Simulation summary

Compound & Space group & System & Method & Remark & Result \\
\hline
water-solvated [Ta(H2PO2)(OH)4(H2O)] complex & - & octahedral, singlet, ligand bound by 1 O; ligand, in any protonation state: hypophosphite & B3LYP-D4/C-PCM with no outer waters & - & harmonic frequency of the highest-energy normal mode 3834 cm⁻¹ \\
bare Co(0001) slab & - & surface Co atom (bonded to 9 Co, and to Cl of the adsorbate; level with the adsorbate-free surface's top heavy atom; one of 2 alike) beside reacted ClF3 (split into Cl (on Co) and 3 × F (on Co)), adsorption density 1.19 nm⁻² & r2SCAN on r2SCAN+rVV10 geometries & other products may be lower & ground-state partial charge on Co from Bader analysis 0.15 e; QTAIM charge of Co in the presence of the core hole, including the hole's charge 0.02 e; ground-state local spin moment of Co 1.87 Bohr magnetons; local spin magnetic moment on Co in the core-hole state 0.54 Bohr magnetons \\
bare TiN(100) & - & surface Ti atom (bonded to 5 N, and to Cl of the adsorbate; 0.1 Å above the adsorbate-free surface's top heavy atom; one of 2 alike) beside the adsorbed product of the step HfCl3* → HfCl2* + Cl* (earlier: HfCl4 dissociates at its bond to Cl), coverage 0.86 per nm² & RPBE ΔSCF on r2SCAN+rVV10 geometries & its lab check passed, but had no case like this; its calibration, in a metal, may not carry over; the product may have lower forms & Ti 2p3/2 BE (vs. EF, one-point calibration to experiment) 455.24 eV \\
clean Si(100)-p(2×2) with buckled dimers & - & N atom (bonded to 2 H and C, and to Si of the surface) of intact adsorbed MeNH2, adsorption density 0.85 nm⁻² & r2SCAN+rVV10 & - & interatomic distance between bonded N and H atoms 1.02 angstrom; interatomic distance between bonded N and C atoms 1.49 angstrom; N–Si(surf) bond length 1.93 angstrom; vertical position with respect to the top non-H surface atom prior to adsorption 1.3 angstrom \\
organosilicate glass (SiCOH) with CH3/Si = 2/3 (Si27C18O45H54 model) & - & one He atom, at the transition state in the bottleneck of one simulation cell, centered 1.77 Å from the nearest atom of the unperturbed glass, shortest contact He···H 2.18 Å & r2SCAN+rVV10 & the glass is a bond-switching model & highest harmonic frequency from the guest-only partial Hessian 230 cm⁻¹; harmonic wavenumber ν̃ of the 2nd highest guest mode in a rigid glass matrix 120 cm⁻¹ \\
4H-silicon carbide & P63mc & nearest-neighbor Cl_C–V_Si pair, 4H polytype, charge 0, spin 1/2, on the hexagonal site of C and the quasi-cubic site of Si, about C1 symmetry, nucleus: Si with 4 C at 1.84 to 1.90 Å, 1.84 Å from the atom with the most spin, the higher in isotropic coupling's size of 2 such & DD-PBE0 on HSE06 geometries & - & N↑ − N↓ in the atom's Voronoi cell 0.004 electrons \\
H2 on rutile-phase SnO2(110) bearing 4.7 singly coordinated OH and 4.7 bridging OH per nm² & - & associative (non-dissociative) adsorption at 0.78 nm⁻² & ωB97M-V//r2SCAN+rVV10 & not checked against measurements; depends on the slab's thickness & binding energy to the surface (negative if bound) -0.08 eV \\
monoclinic ZrO2(-111) hydroxylated to 4.5 bridged OH groups/nm² & - & C atom (in CH3O3S; bonded to 3 H and S) of reacted MeSO3H (split into CH3O3S (on Zr) and H (on O)), adsorption density 0.75 nm⁻² & PBEsol ΔSCF on r2SCAN+rVV10 geometries & its lab check passed, but had no case like this; other products may be lower & C 1s core-level binding energy (CLBE, from the surface's pre-adsorption vacuum level, aligned to one measured peak) 291.06 eV \\
amorphous InGaZnO4 & - & O atom (bonded to 3 In; 3.68 Å from the defect) at interstitial H (charge -1; as a hydroxyl; nearest metals Zn at 2.5 Å, Zn at 2.6 Å, In at 2.6 Å, In at 2.8 Å and Ga at 2.9 Å) & r2SCAN & such values missed their lab check; a learned potential made the glass; metals trap two of the electrons, and in HSE06 such forms are almost never as stable as charge +1; includes a lasting rearrangement of the glass & ¹⁷O quadrupole coupling constant (C_Q) 5.33 MHz; electric field gradient asymmetry parameter 0.78 \\
isolated V atom on a suspended pristine 1T-PtS2 monolayer & - & landing site, 48 atoms in the sheet supercell & r2SCAN+rVV10 & - & top filled electronic level, measured from the vacuum level on the side where the atom sits -5.92 eV; lowest unoccupied eigenvalue aligned to the electrostatic vacuum potential on the atom's side -5.30 eV \\
w-GaN & - & (0001)-oriented film, +2% biaxial strain & r2SCAN+rVV10 & - & mean Born effective charge of Ga, ⊥ c 2.66 e; mean Born effective charge of gallium parallel to the c axis 2.78 e; mean Born effective charge of N, ⊥ c -2.66 e; mean Born effective charge of nitrogen parallel to the c axis -2.78 e \\
In-Ga-Zn oxide (amorphous, 3:1:2 metal atomic ratio) & - & O atom (bonded to 1 In and 2 Ga; 3.09 Å from the defect) at interstitial H (charge -1; as H on metal; nearest metals In at 1.7 Å, In at 3.1 Å, In at 3.3 Å, Ga at 3.6 Å and Zn at 3.7 Å) & LAK on r2SCAN geometries & such values missed their lab check; a learned potential made the glass; usually not the lowest form at this charge & ¹⁷O quadrupole coupling constant (C_Q) 4.80 MHz \\
Hf-doped CaTiO3 perovskite (6 Hf replacing Ti per 8 f.u.) & - & one SQS realization, zero-stress geometry, s.g. P1, a ≤ b ≤ c in pseudocubic notation & LDA & not checked against measurements & a 3.885 angstrom; lattice parameter b 3.897 angstrom; lattice parameter c 3.919 angstrom; volume per formula unit 59.30 Å³; average cation–anion–cation bond angle between linked octahedra 146.4 deg; largest deviation of α, β or γ from 90° 2.0 deg \\
Σ17 (410)/[001] symmetric tilt GB in a bcc W bicrystal & - & - & PBEsol & the same calculation in r2SCAN missed its lab check & grain boundary energy 2.603 J/m2 \\
β-Si3N4(0001) with 6.0 F and 6.0 NH per nm² & - & reaction Si* + F* + HI(g) → SiI* + HF(g) at a top Si atom (originally bonded to 3 N and 1 F), 1.50 nm² cell & rev-vdW-DF2//r2SCAN+rVV10 & not checked against measurements & reaction energy of ligand uptake 0.80 eV \\
BF* + H* → HF* + B* on Rh(211) & - & - & rev-vdW-DF2 & this method missed its lab check & Ea relative to separately adsorbed reactants 1.87 eV \\
gaseous SiCl(OMe) & - & name: chloro(methoxo)silicon & ωB97M-V//ωB97X-D3(BJ) & - & spin multiplicity of the ground state 1 \\
zircon (ZrSiO4) & - & point defect V_Zr, charge -3, spin 1/2, about Cs symmetry, nucleus: Zr with 8 O at 1.97 to 2.38 Å, 2.37 Å from the atom with the most spin & DD-PBE0 on HSE06 geometries & this charge is never the stable one; the state is in doubt & quadrupolar coupling constant of ⁹¹Zr -45.7 MHz; N↑ − N↓ in the atom's Voronoi cell -0.009 electrons \\
Si–N bond-breaking reaction between HF2⁻ and a cluster mimicking silicon nitride (Si(NH2)3-NHSiH3) under aqueous conditions & - & 1 M etchant, 3 more waters treated explicitly, associative channel & r2SCAN-D4/SMD//B3LYP-D4 & this method missed its lab check; probably overstates the barrier, as another protonated group would leave first; ωB97M-V's Si-N barriers are far below those from measured etch rates & effective activation Gibbs energy at 25 °C (maximum rise above the lowest preceding minimum, reactants included) 57.1 kJ/mol; log10 of the pseudo-first-order Eyring rate constant per bond in s⁻¹ at 25 °C and 1 mol/L etchant 2.8 \\
aqueous conversion of [Ce(C6H4O2)(OH)(H2O)4] (pentagonal bipyramidal, doublet, ligand bound by 2 phenolic O) to [Ce(C6H4O2)(OH)(H2O)3] (trigonal prismatic, doublet, ligand bound by 2 phenolic O) & - & balanced by liquid water; ligand, in any protonation state: catecholate & ωB97M-V/SMD//B3LYP-D4 with 12 explicit outer waters and a learned potential's vibrations & not checked against measurements; unsure by about 10 kJ/mol & standard Gibbs energy difference (products − reactants) at 25 °C 12.0 kJ/mol \\
the reaction SiIOH* → OH* + SiI* on Ru/Si-terminated CsCl-type RuSi(110) & - & - & RPBE//rev-vdW-DF2 & not checked against measurements & energy change of the surface reaction, each species adsorbed on its own 0.61 eV \\
isolated Ge⁰–Lu⁰ atom pair & - & lowest-energy electronic solution found, classical scattering integral over the repulsive part of the pair potential, energy as ECM & scalar-relativistic PBE0 & not checked against measurements & cross section for momentum transfer at an energy of 100 eV 4.54 Å²; cross section for momentum transfer at an energy of 300 eV 2.90 Å²; cross section for momentum transfer at an energy of 1000 eV 1.64 Å²; cross section for momentum transfer at an energy of 3000 eV 0.921 Å² \\
adsorbed layer of H atoms on Si-terminated Mo5Si3(110) & - & slab area 1.01 × 10⁻¹⁴ cm² per cell & RPBE//rev-vdW-DF2 & not checked against measurements & average formation energy per adsorbate at a coverage of 13.9 nm⁻², relative to gas-phase H2 -0.07 eV; average formation energy per adsorbate at a coverage of 15.9 nm⁻², relative to gas-phase H2 -0.03 eV; average formation energy per adsorbate at a coverage of 19.9 nm⁻², relative to gas-phase H2 0.04 eV; average formation energy per adsorbate at a coverage of 23.9 nm⁻², relative to gas-phase H2 0.13 eV \\
gas-phase protolysis MoCp(CO)2(NO) + CH3OH → Mo(CH3O)(CO)2(NO) + CpH & - & - & CCSD(T)//ωB97X-D3(BJ) & the same calculation in ωB97M-V missed its lab check on transition metals' reaction enthalpies & reaction enthalpy ΔHr (298 K) 149.5 kJ/mol \\